DFT results

[PBEsol ΔSCF on r2SCAN+rVV10 geometries] a-SiO2 with CH3 bonded to surface Si at 4.1 groups/nm², O atom (in a molecule with no bond to the surface; bonded to C and Hf) of intact adsorbed Hf(MeCp)2Me(OMe), adsorption density 0.69 nm⁻² (remark: not checked against measurements; one small patch, and a learned potential made the glass): core-level O 1s binding-energy shift (relative to O bonded to C and Hf in gaseous Hf(MeCp)2Me(OMe)) = -0.99 eV
[PW6B95-D3(BJ)//ωB97X-D3(BJ)] gas-phase ligand-exchange reaction Ni(CH2CHCH2)2 + GeH4 → NiH(CH2CHCH2) + GeH3CH2CHCH2 (remark: not checked against measurements; the saddle lies below the separated products): 298 K activation enthalpy for the singlet channel measured from the separated-reactant asymptote = 82.9 kJ mol⁻¹
[r2SCAN ΔSCF] amorphous In-Ga-Zn oxide (In:Ga:Zn = 10:1:1), O atom (of those within 4 Å) whose 1s level changes most at an O vacancy holding one H (charge +1) (remark: not checked against measurements; a learned potential made the glass; some sites aren't minima in HSE06): dispersion (1 s.d.) of oxygen 1s core-level shifts among 21 sites = 0.34 eV
[RPBE ΔSCF on r2SCAN+rVV10 geometries] Ru(0001)-(1×1)-H with H in all fcc hollows, O atom (bonded to S, and to Ru of the surface) of intact adsorbed SO2, adsorption density 0.99 nm⁻² (remark: a bond of the surface opens): O 1s binding energy (referenced to the Fermi level, calibrated to one measured line) = 530.25 eV
[r2SCAN] a-In–Ga–Zn–O with cation ratio In:Ga:Zn = 1:4:1, Ga atom (neighbours O at 1.86, 1.86, 1.86 and 1.87 Å; nearest metal Ga at 2.86 Å; 2.34 Å from the defect) at an O vacancy (charge +2; the missing O was bonded to 1 In and 3 Ga; nearest metals Ga at 2.1 Å, Ga at 2.2 Å, Ga at 2.3 Å, In at 2.5 Å and Ga at 3.1 Å) (remark: such values missed their lab check; a learned potential made the glass; includes a lasting rearrangement of the glass): ⁷¹Ga quadrupole coupling constant (C_Q) = 16.4 MHz, electric-field-gradient (EFG) asymmetry η = 0.25
[r2SCAN+rVV10//rev-vdW-DF2] the reaction AlCl3* → AlCl2* + Cl* on Al/Ru-terminated RuAl(110) (remark: this method puts whole depositions too far uphill; the slab's lower magnetic state isn't used): energy change of the surface reaction, each species adsorbed on its own = 0.04 eV
[r2SCAN+rVV10] amorphous phase of HfAl2O5, reaction Hf-O + NH3 → Hf-NH2 + H-O of one molecule with one Hf-O bond, reaction at one typical 2.12 Å bond, where the attacked Hf has 6 O ligands and the departing O binds 2 Al and 1 Hf at 117° and 132° to that bond (remark: a learned potential made the glass; other bonds change too): zero-point vibrational energy correction for the pre-reactive complex with respect to the separated molecule and glass = 0.20 eV
[r2SCAN+rVV10] hydroxylated α-Al2O3(0001) surface with 15.3 bridging OH groups per nm², band of the O-H stretch of OH bonded to two Al (one mode per cell) at the reacting site before the step O-SiMe3* + Al2Me6 → O-Al2Me5* + SiMe4 (earlier: SiMe3(NMe2) binds at O-H and loses NMe2 as HNMe2), in-plane cell area of 1.4 nm²: average length of the stretching bonds = 0.957 Å, Cartesian harmonic force constant k coupling the two atoms along their bond = 51.0 eV/Å²
[ωB97M-V/SMD//B3LYP-D4] aqueous cleavage of the Si-C bond of Si(OH)2F-CH2SiH3 (a cluster model of SiC or SiCO) by water (helped by NH3), 3 additional explicit water molecules, 1 M etchant, associative mechanism (remark: this method missed its lab check): free energy of the pre-reaction complex with respect to the isolated reactants at 25 °C = 15.5 kJ mol⁻¹, G_rel of the Si–O bond-forming, H-transfer transition state TS1 (25 °C, zero at separated reactants) = 49.2 kJ mol⁻¹, G_rel of the intermediate (adduct, 25 °C, separated reactants as reference) = 30.4 kJ mol⁻¹, ΔG(isolated reactants → transition state 2) for Si–C cleavage accompanied by H transfer at 25 °C = 127.7 kJ mol⁻¹, relative free energy of the product complex (PC) at 25 °C, with the sum of the isolated reactants set to zero = -68.5 kJ mol⁻¹
[PBEsol] ideal fcc Cu crystal, uniaxial extension normal to (553), 0 K, transverse dimensions held constant, no shearing, minimal periodic cell forbids slip, + = tension: axial stress at an applied strain of 0% = 0.0 GPa, axial stress at an applied strain of 3% = 7.1 GPa, axial stress at an applied strain of 6% = 12.7 GPa, axial stress at an applied strain of 9% = 17.1 GPa, axial stress at an applied strain of 12% = 20.3 GPa, axial stress at an applied strain of 15% = 22.6 GPa
[r2SCAN] amorphous In-Ga-Zn oxide (In:Ga:Zn = 4:1:1), O atom (bonded to 2 In and 1 Ga at 1.79 to 2.20 Å), defect-free, quenched sample 7 (remark: such values missed their lab check; a learned potential made the glass): NQCC C_Q for ¹⁷O = 3.83 MHz, electric-field-gradient (EFG) asymmetry η = 0.39
[r2SCAN] AlN (aluminum nitride), nearest-neighbor v_{N}–Ca_{Al} pair, charge -2, atom: N with 3 Al at 1.82 to 1.84 Å and 1 Ca at 2.23 Å, 2.2 Å from the defect (remark: the vacancy's electrons may be shared out unevenly): ground-state Bader charge of N = -2.32 e, shift in the QTAIM atomic charge of N from its value in the defect-free crystal = 0.08 e
[DD-r2SCAN + one-dimensional multiphonon theory with HSE06 coupling] ordered Hf0.5Zr0.5O2 in Pc, monoclinic, point defect C_{O}, O site, 1 Hf + 2 Zr neighbours at a mean 2.11 Å, net moment 1 μB at charge +1 and 0 μB at charge 0, metastable form at charge +1 (remark: one charge is never the lowest (negative U); other routes probably dominate; depends on where the coupling is taken; such values missed their lab check badly, and real capture can be far faster): direct MPE electron capture cross section at 300 K (initial charge +1) = 1.7e-21 cm²
[LC-ωPBE-D3(BJ)/SMD//B3LYP-D4] the aqueous cleavage of the Si-Si bond of SiH3-SiH3 (a cluster model of silicon) by HF, no further explicit waters, etchant at 1 mol/L, direct path with no adduct (remark: this method missed its lab check): free energy of the pre-reaction complex with respect to the isolated reactants at 25 °C = 17.7 kJ mol⁻¹, Gibbs energy of the transition state relative to the separated reactants (Si-F forming, Si-Si breaking and H transfer, 25 °C) = 189.6 kJ mol⁻¹, relative free energy of the product complex (PC) at 25 °C, with the sum of the isolated reactants set to zero = -79.1 kJ mol⁻¹
[HSE06 on r2SCAN geometries] amorphous In-Ga-Zn oxide (In:Ga:Zn = 3:1:1), In atom (bonded to 5 O at 2.04 to 2.48 Å), defect-free, quenched sample 6 (remark: such values missed their lab check, which had only other elements; a learned potential made the glass): ¹¹⁵In nuclear quadrupole coupling constant (C_Q) = -373 MHz
[HSE06] GaN (gallium(III) nitride), nearest-neighbor Fe_{Ga}–F_{N} pair, charge +1, spin 2, about Cs symmetry, nucleus: Ga with 4 N at 1.94 to 1.96 Å, 2.88 Å from the atom with the most spin, mean of 2 alike (remark: the isotropic part lacks core polarization): ⁶⁹Ga isotropic hyperfine coupling = 9.12 MHz, dipolar hyperfine coupling T(⁶⁹Ga) (A∥ = A_iso + 2T) = 0.82 MHz
[rev-vdW-DF2] solid Ba(C17H29)2(thf) (C17H29 has SMILES CC(C)(C)c1cc(C(C)(C)C)[c-](C(C)(C)C)c1), molecular solid, P21/c, 4 f.u. per primitive cell: mean r(Ba–O) = 2.769 Å, mean r(Ba–C) = 3.034 Å, closest intermolecular C···H contact = 2.62 Å, nearest H–H distance between neighbouring molecules = 2.14 Å, nearest C–C distance between neighbouring molecules = 3.51 Å
[HSE06-D3(BJ)//r2SCAN+rVV10] otherwise clean GaAs(110), strained by +1.5% in its plane, reaction H* + H* → H2(g) (recombinative desorption) at two bonded surface atoms (Ga-H and As-H), 1.39 nm² cell (remark: not checked against measurements): energy of reaction to the separated products = 0.24 eV, ΔE_r to the adsorbed product state, prior to desorption = 0.13 eV, desorption energy of the gas-phase product = 0.11 eV
[PBEsol ΔSCF on r2SCAN+rVV10 geometries] clean β-Ga2O3(010) surface, surface Ga atom (bonded to 5 O; 1.8 Å below the adsorbate-free surface's top heavy atom) beside reacted SiH2I2 (split into SiH2 (on O) and 2 × I (on Ga)), adsorption density 0.73 nm⁻² (remark: its lab check passed, but had no case like this; the surface is metastable, as it has a lower form; other products may be lower): gallium 2p3/2 core-electron binding energy shift (ΔCEBE) from the same level in the substrate = 0.67 eV
[LAK on r2SCAN geometries] amorphous InGaZnO4, Ga atom (bonded to 4 O and 1 H; to 4 O without the defect; 1.83 Å from the defect) at an O vacancy holding one H (charge -1; as H on metal; the missing O was bonded to 2 Ga and 1 Zn; nearest metals Ga at 1.4 Å, Zn at 1.9 Å, Ga at 2.3 Å, Ga at 3.0 Å and Zn at 3.4 Å) (remark: such values missed their lab check; a learned potential made the glass; it may ionize in a larger cell; metals trap two of the electrons, and in HSE06 such forms are almost never as stable as charge +1; the sign means little, as η is near 1): ⁷¹Ga quadrupole coupling constant (C_Q) = 12.2 MHz
[HSE06 on r2SCAN+rVV10 geometries] antipolar orthorhombic (Pbca) Hf0.25Zr0.75O2 with Ga on 6.25% of the cation sites and compensating vacancies on 1.56% of the O sites, stress-free, one quasi-random Zr23Hf7Ga2O63 cell (remark: not checked against measurements): computed electronic band gap (counting any defect levels) = 5.2 eV
[ωB97M-V/SMD//B3LYP-D4 with no outer waters] aqueous-phase [Ag(C2H8N2)2]+, roughly tetrahedral, singlet, ligand bound by 4 amine N; ligand, in any protonation state: ethylenediamine: IAO partial charge of Ag = 0.65 e, mean intrinsic atomic orbital charge per ethylenediamine ligand = 0.18 e, maximum hydrogen IAO charge = 0.317 e
[r2SCAN] a-In–Ga–Zn–O with cation ratio In:Ga:Zn = 2:1:3, Zn atom (bonded to 4 O; 2.46 Å from the defect) at interstitial H (charge -1; as H on metal; nearest metals Zn at 1.6 Å, In at 1.9 Å, Zn at 2.4 Å, Zn at 2.5 Å and Ga at 2.9 Å) (remark: such values missed their lab check; a learned potential made the glass; usually not the lowest form at this charge): C_Q(⁶⁷Zn) = 14.2 MHz, electric-field-gradient (EFG) asymmetry η = 0.36
[harmonic transition-state theory on optB88-vdW//rev-vdW-DF2] CO2* → CO* + O* on Rh(111) precovered with 9.9 O/nm², in-plane cell area 1.01 nm² (remark: the same calculation in rev-vdW-DF2 missed its lab check on clean surfaces' barriers; the layer rearranges into a higher form than its reference, and a lower one may exist; the search may have missed a lower arrangement of the layer): common logarithm of the rate constant of the back reaction in s⁻¹ per site, at 300 °C and unit coverages = 3.2